Simulation summary

A neutral Ru antisite on the Co site in TaRuCoGa (F-43m) (32-atom supercell) was studied in PBEsol+DMFT, where its largest lasting moment of a d shell in the paramagnet equals 0.708 μB and its largest instantaneous moment of a d shell equals 1.511 μB.
A neutral Ni interstitial in Ca2CoNi3As4 (P-4m2) (30-atom supercell) was studied in PBEsol+DMFT, where its largest lasting moment of a d shell in the paramagnet equals 0.552 μB and its largest instantaneous moment of a d shell equals 1.471 μB.
Within PBEsol+DMFT, a neutral Ag vacancy in Ag2CrGaF8 (Cmmm) (24-atom supercell) is found to have a largest lasting moment of a d shell in the paramagnet of 2.940 μB and a largest instantaneous moment of a d shell of 3.030 μB.
Within PBEsol+DMFT, a substitutional Ni impurity at the Mn site in MnRh2Ga (Fm-3m) (Ni doping level: 25%) is found to have a largest lasting moment of a d shell in the paramagnet of 3.885 μB and a largest instantaneous moment of a d shell of 4.005 μB.